DFT results

- (10-11)-oriented Fe3SnGe surface (R-3m), 12.7 Å slab: PBEsol surface energy 1.5 J/m²
- MgAg2GeO4 (I-4), (100) surface, 12.5 Å film: MACE-MPA-0 (machine-learned potential) surface energy 0.8 J/m²